Simulation summary

compound  symmetry  functional  result  lab value
ZrSiO4  F-43m  LDA  E_form -3.25 eV atom⁻¹  ZrSiO4 (phase not stated): formation enthalpy = -2023.8 kJ/mol (298 K)
PrAuSn  P63mc  HSE  total magnetic moment per atom 0.67 Bohr magnetons per atom  -